Computed values

| Crystal | Symmetry | Functional | Unit-cell parameter a [Å] | Unit-cell edge length b [Å] | Lattice parameter c [Å] |
|---|---|---|---|---|---|
| Ag2Cu15PbN6 | C2/m | PBEsol | 10.86 | 7.903 | 8.902 |